Simulation summary

## aluminum diffusion along the (001) Σ5 twist boundary in fcc Rh
DFT-r2SCAN results
remark: this method missed its lab check
activation energy including any defect formation (along [310]): 1.77 eV
activation energy including any defect formation (along [-130]): 1.78 eV
activation energy in the easiest direction minus the bulk's: -1.70 eV
activation energy in the easiest direction minus the bulk's, plus the segregation energy: -1.83 eV

## H diffusion along the Σ13 (31-40)[0001] symmetric tilt grain boundary in hcp Ru
RPBE results
remark: the same calculation in r2SCAN missed its lab check
activation energy including any defect formation (along [0001]): 0.20 eV
activation energy including any defect formation (along [5-720]): 0.72 eV
activation energy in the easiest direction minus the bulk's: -0.30 eV
activation energy in the easiest direction minus the bulk's, plus the segregation energy: -0.49 eV